{"compound": "GeCO4", "space_group": "C2, monoclinic", "method": "GGA-PBE", "cell volume per atom [Å^3/atom]": 11.7}